Calculated properties

| Compound | Symmetry | Theory | Remark | Result |
|---|---|---|---|---|
| FeHfNS2 | #164 | r2SCAN+rVV10 | the magnetic order is undecided | highest magnetic moment on any atom 3.67 Bohr magnetons; spontaneous magnetization 0.00 T; unsigned degree of spin polarisation at EF 0.00 % |
| K4FeTe3 | #9 | r2SCAN | - | highest magnetic moment on any atom 3.32 Bohr magnetons; spontaneous magnetization 0.00 T; energy of the lowest non-ferromagnetic order relative to the ferromagnetic state -7 meV per magnetic atom |